DFT results

HSE06 on r2SCAN+rVV10 geometries run on 4H phase of BaTiO3, stress σ = 0 (remark: not checked against measurements; the 4H hexagonal cell's phonons weren't tested) finished: energy relative to the perovskite phase = 112.7 meV per formula unit
PBE0-D3(BJ)//ωB97X-D3(BJ) run on gaseous SF3, name: sulfur trifluoride (remark: not checked against measurements) finished: vertical ionization energy = 11.33 eV, vertical electron affinity = 1.98 eV, anion vertical detachment energy = 3.28 eV